Compound  Case  Method  Remark  Final-minus-initial energy of the passivation reaction, exchanging atoms with molecular O2, at EF = Ev + Eg/2 of GaN [eV]  Passivation reaction energy (negative if exothermic) from H2O, releasing H2 (Fermi level at mid-gap of GaN) [eV]
near-interface V_N–O defect in the HfO2/GaN(0001) stack  1.5 Å into the GaN from interface 1, the Ga face, (0001), of GaN against HfO2  HISS  one site in one model; the defect moves or rebonds away from this site; includes a wider rearrangement of the stack; not checked against measurements  -3.59  -0.83